AgPd2Sb [Fm-3m, cubic] | PET-MAD-S 1.6 (machine-learned potential) | volume per atom: 17 Å³ per atom
Ti4Ag3Co [C222, orthorhombic] | MACE-MPA-0 (machine-learned potential) | volume per atom: 16 Å³ per atom